Computed values

Formula & Symmetry & Theory & Result \\
\hline
(010) CNSOF5 surface & P-1, no. 2 & r2SCAN+rVV10 & surface energy 0.14 J/m² \\
CoNiSi3 & P63mc, no. 186 & DFT-r2SCAN & net moment 0.00 μB per atom \\
(131) CeHf2N4 surface & Cmcm, no. 63 & r2SCAN+rVV10 & surface energy 1.85 J/m² \\
Ti6Ge5 & Ibam, no. 72 & DFT-PBEsol & bulk modulus 142 GPa \\